{"formula": "YLF (LiYF₄)", "case": "gap: HSE06, wavelength: 589, thickness: 500", "xc": "r²SCAN", "calculated Kane energy of the transition across the least direct gap [eV]": 6.15}
{"formula": "Sr3BN3", "sg": "P4/mmm", "case": "gap: HSE06, wavelength: 589, thickness: 500", "xc": "r²SCAN", "calculated Kane energy of the transition across the least direct gap [eV]": 0.09}
{"formula": "Ga₂SbP", "sg": "I4̄2d, No. 122", "case": "gap: HSE06, wavelength: 589, thickness: 500", "xc": "r²SCAN+rVV10", "calculated Kane energy of the transition across the least direct gap [eV]": 5.63}
{"formula": "KLaBe₄N₄", "sg": "P4/nbm, No. 125", "case": "gap: HSE06, wavelength: 589, thickness: 500", "xc": "r²SCAN", "calculated Kane energy of the transition across the least direct gap [eV]": 0.00}